First-principles data

At the LDA level, a 2D sheet of ordered WTe0.25Se1.75 shows a mixing enthalpy ΔH_mix with respect to WTe2 and WSe2 in the same 2D structure of -4.002 meV per atom.

According to r2SCAN, a 2D sheet of W3Te2Se4 (remark: doubtful: the cell and its end members may not have kept one structure) has a mixing enthalpy ΔH_mix with respect to WTe2 and WSe2 in the same 2D structure of 10.13 meV per atom.